DFT results

Compound  Symmetry  System  Theory  Remark  Result
[Cu(NH$_2$OH)(H$_2$O)$_5$]²⁺ = [Cu(NH$_2$OH)(OH)(H$_2$O)$_3$]⁺ + H$_2$O + H⁺ (aqueous)  -  ligand, in any protonation state: hydroxylamine  PBE0-D3(BJ)/SMD//B3LYP-D4 with no outer waters and a literature proton hydration energy  the same calculation in ωB97M-V/SMD missed its lab check; the method's mean absolute error on like measurements is 4.1 log units  acid dissociation exponent at 25 °C 4.0
interstitial O in amorphous InGaZnO4 (cooled at 270 K/ps)  -  at a site where it rests at charge 0 as a peroxide ion, with O bonded to Ga at 1.95 Å, Zn at 2.02 Å, and O bonded to Zn at 1.95 Å, In at 2.15 Å  r²SCAN  a learned potential made the glass; not checked against measurements, and a related check on crystals missed; the RPA puts such levels lower in energy; one site in one model  (0/2−) thermodynamic transition level below the conduction band edge 0.87 eV
W  Im-3m  under a constant hydrostatic pressure of 8 GPa, in shear on (112) along [-1-11], other stresses relaxed, stress and strain counted from the hydrostatic state  PBEsol  -  shear stress based on instantaneous area at a shear strain γ of 1.4% 2.42 GPa; shear stress based on instantaneous area at a shear strain γ of 3.5% 5.96 GPa; shear stress based on instantaneous area at a shear strain γ of 7% 11.2 GPa; shear stress based on instantaneous area at a shear strain γ of 10.5% 15.6 GPa; shear stress based on instantaneous area at a shear strain γ of 14% 18.4 GPa; shear stress based on instantaneous area at a shear strain γ of 17.5% 19.5 GPa
TaF$_4$(OH)(H$_2$O) + HF = TaF$_5$(H$_2$O)$_2$ (aqueous)  -  -  ωB97M-V/SMD//B3LYP-D4 with no outer waters  not checked against measurements, and ωB97M-V/SMD's mean absolute error on binding constants is 8.1 log units  logarithmic equilibrium constant log K at 25 °C 0.6; standard reaction Gibbs energy at 25 °C -3.4 kJ mol⁻¹
Se site substituted by O$_2$ in free-standing 2D 1T-SnSe$_2$  -  -  dielectric-dependent range-separated hybrid r²SCAN  the same atoms are lower as another defect; one charge is never the lowest in HSE06 (negative U); such values missed their lab check  (2+/+) thermodynamic transition level above the valence band edge 0.70 eV; (2+/+) thermodynamic transition level below the conduction band edge 1.66 eV; (+2/+1) charge transition level relative to the vacuum level -6.34 eV
hydroxylated α-cristobalite SiO$_2$(101) with 4.9 single silanols per nm²  -  reaction O-SiMe2(NMe2)* + OH → O-SiMe(NMe2)(CH2)* + H2O (hydrogen abstraction by a radical; following O-H* + SiMe2(NMe2)2 → O-SiMe2(NMe2)* + HNMe2; the grafted Si is bonded to one O of the surface), periodic surface cell, 1.63 nm²  rev-vdW-DF2//r²SCAN+rVV10  not checked against measurements  reaction energy after desorption of the gaseous product, relative to the separated reactants -0.82 eV; E$_{rxn}$ with the gaseous product still adsorbed, relative to the separated reactants -0.96 eV; desorption energy of the gaseous product 0.15 eV
Re3N  P-6m2  -  RPBE + Boltzmann transport with electron-phonon scattering  the same calculation in r2SCAN missed its lab check  phonon-limited electrical resistivity along a at 295 K 18.2 uOhm cm; phonon-limited electrical resistivity along c at 295 K 11.4 uOhm cm; phonon-limited resistivity 3/Tr(σ) at 295 K 15.2 uOhm cm; carrier mean free path of the electrons at 295 K, as the ρλ product over the electron-phonon resistivity 5.71 nm
CH$_3$NH/t-WSi$_2$(112) (Si-terminated)  -  -  rev-vdW-DF2  -  net QTAIM charge on the adsorbate -0.73 e; ΔΦ (after minus before adsorption) at one adsorbate per 1.24 nm² -0.39 eV; maximum harmonic vibrational wavenumber of the adsorbate 3459 cm-1
non-crystalline In–Ga–Zn oxide with [In]:[Ga]:[Zn] = 3:1:1  -  O atom (bonded to 3 In at 2.03 to 2.11 Å), quenched, defect-free, sample ID 3  LAK on r²SCAN geometries  such values missed their lab check; a learned potential made the glass  C_Q(¹⁷O) 4.58 MHz
the reaction CH3CH2C* → CH3CHC* + H* on N/Ti-terminated TiN(100)  -  -  RPBE//rev-vdW-DF2  not checked against measurements  ΔE$_{rxn}$ (species adsorbed separately) 0.46 eV
non-crystalline In–Ga–Zn oxide with [In]:[Ga]:[Zn] = 10:1:1  -  H atom (neighbours Ga at 1.59 Å (which has 3 O); nearest O at 2.79 and 2.79 Å) at an O vacancy holding one H (charge -1; as H on metal; the missing O was bonded to 2 In and 1 Ga; nearest metals Ga at 2.0 Å, In at 2.7 Å, In at 3.0 Å, In at 3.1 Å and In at 3.4 Å)  r²SCAN  such values missed their lab check, which had only other elements; a learned potential made the glass; it may ionize in a larger cell; metals trap two of the electrons, and in HSE06 such forms are almost never as stable as charge +1; includes a lasting rearrangement of the glass  ²H C_Q 0.068 MHz; asymmetry parameter of the nuclear quadrupole interaction 0.01
gaseous RhI2  -  name: rhodium diiodide  ωB97M-V//ωB97X-D3(BJ)  not checked against measurements; probably a little low, as the bonds to iodine come out too short  vertical detachment energy (VDE) of the anion 3.73 eV
rs-Zn$_{0.67}$Mg$_{0.33}$O with 2.08% Sn and 2.08% charge-compensating vacancies on the cation sites  -  fully relaxed Zn$_{30}$Mg$_{16}$SnO$_{48}$ supercell, one special quasi-random structure  r²SCAN+rVV10  not checked against measurements  unit-cell edge length a 4.242 Å
Zn adatom on Mo(110) precovered with 14.3 Zn atoms per nm²  -  cell cross-section 1.12 nm^2  optB88-vdW//rev-vdW-DF2  the same calculation in rev-vdW-DF2 missed its lab check on clean surfaces  adsorbate binding energy (negative = attractive) -0.69 eV; coverage-induced change in adsorption energy from the clean surface (positive if weaker) 0.76 eV
non-crystalline In–Ga–Zn oxide with [In]:[Ga]:[Zn] = 5:1:3  -  O atom (neighbours Zn at 1.92 Å (which has 5 O), Zn at 2.04 Å (4 O), In at 2.17 Å (5 O), In at 2.18 Å (6 O); 2.52 Å from the defect) at interstitial H (charge -1; as H on metal; nearest metals In at 1.9 Å, In at 2.1 Å, Ga at 2.2 Å, Zn at 3.0 Å and Zn at 3.1 Å)  r²SCAN  not checked against measurements; a learned potential made the glass; usually not the lowest form at this charge; without the cell's charged background, about 0.2 eV higher per unit of positive charge; with the core hole its sign may differ  O 1s BE shift (initial state only) vs. mean O BE of the defect-free film -0.15 eV; O 1s binding energy shift in the initial-state approximation, relative to the same atom without the defect -0.54 eV
Cr single atom on pristine 1T-phase PtSe$_2$ monolayer, free-standing  -  -  r²SCAN+rVV10  this method missed its lab check  E$_{ads}$ at the most favorable site, referenced to the isolated atom, positive for binding 2.48 eV; relative energy of the deepest site (zero: Cr atom in its bulk) 1.27 eV